DFT results

* gaseous GaClI⁺, singlet, cation of: chloroiodogallium: ωB97X-D3(BJ) zero-point energy 0.063 eV
* reaction TiCl4(g) + 5/2 SiH4(g) → TiSi2(s) + 1/2 SiCl2(g) + 7/2 H2(g) + 3 HCl(g): r²SCAN+rVV10//rev-vdW-DF2 (remark: this method missed its lab check, putting depositions too far uphill) electronic reaction energy 3.05 eV, reaction free energy with each gas at 1 bar (200 °C) 1.00 eV, reaction free energy with each gas at 1 bar (300 °C) 0.60 eV, reaction free energy with each gas at 1 bar (400 °C) 0.19 eV